First-principles data

According to r²SCAN, a Ga atom (bonded to 4 O; 3.00 Å from the defect) at an O vacancy (charge +2; the missing O was bonded to 1 Ga and 2 Zn; nearest metals Zn at 2.3 Å, Zn at 2.4 Å, Ga at 2.5 Å, Zn at 2.9 Å and Ga at 3.0 Å) in a-In–Ga–Zn–O with cation ratio In:Ga:Zn = 1:3:6 (remark: not checked against measurements; a learned potential made the glass; without the cell's charged background, about 0.2 eV higher per unit of positive charge; with the core hole its sign may differ) has an initial-state gallium 1s core-electron binding energy minus its mean value in the film without defects of -0.01 eV and an initial-state Ga 1s core-level binding energy shift relative to the same atom in the defect-free structure of 0.04 eV. At the HSE06 on r2SCAN geometries level, an In atom (bonded to 6 O; 3.38 Å from the defect) (the higher in coupling of 2 such) at an O vacancy (charge 0; the missing O was bonded to 2 In and 1 Ga; nearest metals In at 1.7 Å, Ga at 1.9 Å, In at 2.4 Å, In at 3.4 Å and In at 3.4 Å) in amorphous In-Ga oxide (In:Ga = 2:1) (remark: such values missed their lab check, which had only other elements; a learned potential made the glass; it may ionize in a larger cell) shows a ¹¹⁵In NMR quadrupolar coupling parameter C_Q of 148 MHz.